First-principles data

- OH-covered wurtzite ZnO(0001) with 5.6 bridging OH groups per nm², reaction OH* + N2H4 → NHNH2* + H2O (surface group's replacement), surface cell area 1.08 nm²: r2SCAN+rVV10 (remark: the polar slab has an unscreened field; the product isn't quite the equation's) Zn–N distance for the bond formed in the reaction, in the product 2.11 Å